WC run on tetragonal SiS2 (#122), -0.8% biaxial strain in the (001) plane finished: calculated minimum direct energy gap = 2.926 eV
DFT-PBE run on BaZr3O6 (#123) finished: density of states N(E) averaged over approximately E_F ± 0.2 eV = 0.556 states/eV per atom
GW (G0W0@PBE) run on YScAl2N4 (#10) finished: calculated bandgap = 1.46 eV
PBE+D3(BJ) run on Sb2Se3 (#62), -2% biaxial strain in the (100) plane finished: energy relative to the unstrained structure = 5.661 meV atom⁻¹, ⟨σ_∥⟩ (tension positive) = -1.709 GPa
DFT-PBE run on NaLiBi2O6 (#155) (remark: doubtful) finished: hole effective mass m_h* harmonically averaged over directions = 3.639 m_e
DFT-r2SCAN run on Pb2CrGaO5 (#46) finished: largest local magnetic moment (spin contribution) = 2.860 μB
PBE+U run on Mn3B2HfO8 (Pmc21) finished: atomic volume = 11.3 Å3/atom
DFT-PBEsol run on K2TaNbO6 (P4/mmm) finished: atomic volume = 12.7 Å3/atom
DFT-r2SCAN run on YGaO3 (#155) (remark: doubtful) finished: hole effective mass m_h* harmonically averaged over directions = 1.998 m_e
rev-vdW-DF2 run on Mg2CdSnO4 (P4mm) (remark: doubtful) finished: hole effective mass m_h* harmonically averaged over directions = 1.283 m_e
DFT (LDA) run on h-BN-type MgO, +0.75% uniaxial strain along [0001] finished: calculated minimum direct energy gap = 3.459 eV; vs lab value: unstrained MgO (Fm-3m): band gap = 7.8 eV (direct)
HSE06+D3(BJ) run on RbInTe2 (#140) finished: calculated bandgap = 1.92 eV